W₂NiO₇ in P2/c, No. 13 by r²SCAN+U+rVV10 → ρ 7.95 g/cm3, signed distance to the hull of all other phases (positive above) 70 meV atom⁻¹
Zr2NbTe2 in I4/mmm by r²SCAN+rVV10 → ρ 7.20 g/cm3, signed distance to the hull of all other phases (positive above) 96 meV atom⁻¹, cohesive energy 5.51 eV atom⁻¹, DOS at the Fermi level 0.51 per eV per atom